With r²SCAN, we obtain for an In atom (bonded to 6 O; 3.99 Å from the defect) at an O vacancy (charge 0; the missing O was bonded to 1 Ga and 3 Zn; nearest metals Ga at 1.6 Å, Zn at 1.7 Å, Zn at 1.9 Å, Zn at 2.4 Å and Zn at 3.4 Å) in amorphous oxide with a metal composition of In:Ga:Zn = 2:1:3 (remark: such values missed their lab check, which had only other elements; a learned potential made the glass) a ¹¹⁵In C_Q of 207 MHz and a quadrupolar asymmetry parameter η_Q of 0.14.

With HSE, we obtain for interstitial Pt in zinc-blende CdTe (space group F-43m) a shortest Pt–Te bond length, q = +1 of 2.67 Å and a shortest Pt–Te bond length, q = 0 of 2.73 Å.

With GGA-PBEsol, we obtain for Ti_{i} in zinc-blende BAs (charge state +1, 3 unpaired electrons) an isotropic on-site force constant of Ti of 23.0 eV/Å².

Calculations on ZrO2 in the tetragonal P42/nmc structure with La replacing 3.12% of the cations and H replacing 1.56% of the anions (stress-free, Zr31LaO63H SQS supercell, one configuration) with LDA (remark: not checked against measurements) yield a computed E_gap (counting any defect levels) of 3.7 eV.

Calculations on the aqueous cleavage of the Ge-O bond of GeF3-OSi(OH)3 (a cluster model of a silicate of Ge) by HCl (3 further explicit waters, etchant at 1 mol/L, its parts already together, associative path) with ωB97M-V/SMD//B3LYP-D4 (remark: this method missed its lab check; no saddle was found, so a constrained structure stands in for it) yield an electronic energy of the first transition state (Ge-Cl bond formation) relative to the separated reactants of -46.5 kJ mol⁻¹.

With r2SCAN ΔSCF on r2SCAN+rVV10 geometries, we obtain for an O atom (bonded to C and Si; one of 2 alike) of intact adsorbed Si(OEt)4 on clean C54-TiSi2(001) (adsorption density 0.64 nm⁻²) (remark: not checked against measurements; the thin slab distorts; the surface is metastable, as it has a lower form) a core-level O 1s binding-energy shift (relative to O bonded to C and Si in gaseous Si(OEt)4, after adding the adsorbate-free surface's work function) of -1.75 eV, an initial-state part of the O 1s shift (relative to O bonded to C and Si in gaseous Si(OEt)4, after adding the adsorbate-free surface's work function) of 0.15 eV and a final-state (screening) part of the O 1s shift (relative to O bonded to C and Si in gaseous Si(OEt)4, after adding the adsorbate-free surface's work function) of -1.90 eV.

Calculations on an ordered monolayer of the amine C4H11N (R-NH2 → RNH2*, R = butyl) on bare tetragonal SrTiO3(001), SrO-ended (coverage 4.95 molecules nm⁻², 3 per surface cell) with BEEF-vdW on rev-vdW-DF2 geometries (remark: not checked against measurements) yield a ΔE_rxn per molecule (vs uncoated surface + gas, negative if favourable) of -0.78 eV.

With RPBE//r2SCAN+rVV10, we obtain for a neutral Pb atom on Ge's site in clean strained-Ge (001) surface (2×1, −3.0% in-plane strain) (slab model with a 1.20 nm² lateral cell) (remark: r2SCAN+rVV10 missed its lab check) an E(top layer) − E(layer 9) of -1.41 eV, a segregation energy from layer 9 to layer 3 (between dimer rows), negative if favorable of -0.35 eV, a segregation energy from layer 9 to layer 4 (between dimer rows), negative if favorable of -0.16 eV and a sixth-layer segregation energy, referenced to the ninth layer, negative if favourable of -0.09 eV.

With HSE06 ΔSCF on r2SCAN+rVV10 geometries, we obtain for a C atom (bonded to H and 2 C; one of 5 alike) of intact adsorbed aniline on Si0.5Ge0.5(100)-(2×1) slab whose dimer atoms each carry one Cl (adsorption density 0.82 nm⁻²) (remark: one random arrangement of the alloy) a C 1s core-level binding energy (CLBE, from the surface's pre-adsorption vacuum level, aligned to one measured peak) of 290.39 eV.

Calculations on one zirconium atom on an unsupported hexagonal BN monolayer with a 21.8° tilt boundary of five- and seven-membered rings, with N-N bonds (TS for passing through the sheet) with r2SCAN+rVV10 (remark: the highest hop lies on one face, not in the crossing) yield an E_def(sheet) of 1.05 eV.

Calculations on an O atom (bonded to 4 In; 3.60 Å from the defect) at an O vacancy (charge +2; the missing O was bonded to 2 In and 1 Zn; nearest metals Zn at 2.3 Å, In at 2.5 Å, In at 2.9 Å, Zn at 3.2 Å and In at 3.2 Å) in amorphous In-Zn oxide (In:Zn = 5:1) with r²SCAN (remark: such values missed their lab check; a learned potential made the glass) yield a ¹⁷O quadrupole coupling constant (C_Q) of 3.45 MHz and a quadrupolar asymmetry parameter η_Q of 0.35.

Calculations on Al on Hf's site next to Si on Hf's site in HfZrO4 (space group Pc) (polar orthorhombic phase, Hf and Zr in alternate (001) planes, charge -1, C1 symmetry, local vibrational mode: the highest of 3) with PBEsol at r2SCAN's lattice (remark: its lab check passed, but had no case like this) yield a harmonic vibrational frequency of 883 cm⁻¹.

Calculations on scission of the Si–P linkage in SiH2(OH)–PH2 (cluster representing Si:P) by the NH2O⁻ anion in water (3 additional explicit water molecules, 1 M etchant, associative mechanism) with DLPNO-CCSD(T)/CBS//B3LYP-D4 plus ωB97M-V/SMD solvation (remark: this method missed its lab check) yield a free energy of the product complex with respect to the isolated reactants at 25 °C of -80.8 kJ mol⁻¹.

Calculations on the elementary step Rh(acac)3* → Rh(CH3C(O)CHC(CH2)O)(acac)2* + H* on Rh(211) with 4.5 Si nm⁻² preadsorbed (1.78 nm² cell, acac: acetylacetonate) with rev-vdW-DF2 (remark: this method missed its lab check on clean surfaces' barriers) yield an activation energy from the adsorbed reactant of 0.55 eV, an energy of the activated complex relative to the reactant in the gas phase of -2.28 eV and a difference in gas-referenced transition-state energy between the covered and clean surfaces (covered − clean) of 0.13 eV.

With PBE0-D3(BJ) on r2SCAN+rVV10 geometries, we obtain for the reaction Si-O + H2S → Si-SH + H-O of one molecule with one Si-O bond in amorphous SiO2 containing one OH for every six silicon atoms (simulated as Si36O75H6) (a single typical 1.61 Å bond between the attacked Si (bound to 4 O) and the leaving O (bound to 2 Si, bond angle 150°)) (remark: the same calculation in r2SCAN+rVV10 missed its lab check on reaction energies; the glass is a bond-switching model) an energy of the product minus that of the free molecule plus the empty glass of 1.58 eV.

With r2SCAN+rVV10//rev-vdW-DF2, we obtain for SiH2Cl2* → SiHCl2* + H* on Co/Si-terminated CoSi(100) with 2.6 acac per nm² (1.56 nm² cell, acac: acetylacetonate) (remark: the same calculation in rev-vdW-DF2 missed its lab check on clean surfaces' barriers; the slab's lower magnetic state isn't used; it binds differently on the clean surface; the clean surface's cell may differ in width) a difference in gas-referenced transition-state energy between the covered and clean surfaces (covered − clean) of 1.00 eV.

With r²SCAN, we obtain for B_{Be} in alpha-BeO (M_tot = 0 μ_B at q = +1, M_tot = 1 μ_B at q = 0) (remark: one charge is never the lowest (negative U); such values missed their lab check) a structural relaxation energy of the q = +1 state from the atomic positions of the q = 0 state of 3.81 eV.

Calculations on an O3≡Si• dangling bond near the SiO2/Si0.75Ge0.25(110) interface, with the Si0.75Ge0.25 pseudomorphically strained to Si (4.3 Å into the amorphous SiO2 from interface 2, total charge 0, reaction: Si• + HCl → Si-Cl + H) with HISS (remark: one path at one site in one model; an end point may not be fully relaxed; a higher saddle may be missing; not checked against measurements) yield a ΔE_TS vs. DB⁰ + HCl(g) of 1.64 eV.

Calculations on one impact of a neutral 50 eV Xe atom on surface-fluorinated monoclinic HfO2(-111) (F areal density 18.3 nm⁻²) (normal incidence, aimed 0.1 Å from the highest Hf atom, on a line passing 0.54 Å from an F 1.8 Å above the top and 0.10 Å from an Hf at the top, slab at 0 K, depths below the host's highest atom, negative above it) with r2SCAN molecular dynamics (remark: one trajectory, not a mean) yield a kinetic energy of the substrate at t = 1.3 fs of 0.00 eV, a kinetic energy of the substrate at t = 8.9 fs of 0.00 eV, a kinetic energy of the substrate at t = 16.5 fs of 0.04 eV, a kinetic energy of the substrate at t = 24.3 fs of 1.34 eV, a kinetic energy of the substrate at t = 33.9 fs of 12.57 eV and a kinetic energy of the substrate at t = 44.3 fs of 12.75 eV.

Calculations on the gas-phase ligand exchange NiH(tmeda)Cl + BH3 → NiH2(tmeda) + BH2Cl (tmeda: tetramethylethylenediamine) with PBE0-D3(BJ)//ωB97X-D3(BJ) (remark: not checked against measurements; a ground state's spin is unsure) yield a TS enthalpy at 298 K vs. separated reactants (triplet path, step 1 of 2) of -5.9 kJ mol⁻¹.

With HSE, we obtain for Ru_{i} in 4H-SiC (space group #186) (4H polytype, charge -1, spin 1/2, about C1 symmetry, nucleus: Si with 4 C at 1.86 to 2.01 Å and 1 Ru at 2.28 Å, 2.28 Å from the atom with the most spin) (remark: the isotropic part lacks core polarization) an isotropic hyperfine constant a(²⁹Si) of 15.1 MHz and a ²⁹Si anisotropic hyperfine parameter b (with A∥ = a + 2b) of -0.71 MHz.

With r2SCAN+rVV10, we obtain for the reaction CCl4(g) → CCl3* + Cl* (dissociative adsorption; CCl3 goes to the As atom and Cl to the Ga atom) at two top atoms that face each other across a trough (bare Ga and bare As) on clean GaAs(110) surface (slab model with a 1.35 nm² lateral cell) a zero-point correction to E_ads before reaction of 0.01 eV and a zero-point energy correction to the reaction energy from the separated reactants to the product of 0.01 eV.

With rev-vdW-DF2, we obtain for the surface reaction Si2Cl6(ad) → SiCl2SiCl3(ad) + Cl(ad) on the Si termination of tetragonal MoSi2(112) in the presence of preadsorbed Si (16.9 atoms per nm²) (slab area 1.24 × 10⁻¹⁴ cm² per cell) (remark: this method missed its lab check on clean surfaces' barriers; the layer has a lower arrangement that the search missed; the surface itself rearranges; counts from the reactant's rearranged layer; DFT didn't follow the whole path; the clean surface's value is doubtful) a difference in gas-referenced transition-state energy between the covered and clean surfaces (covered − clean) of -0.17 eV.

Calculations on the rearranged defect that replaces one Au with C in AuAl (space group #11) (beta = 92°) with r²SCAN (remark: another form may be the real one) yield a relaxation volume in a 240-site supercell of 2.1 Å3, a d_min(defect–Al) of 1.89 Å and a Q_Bader(C), defect atom of -2.83 e.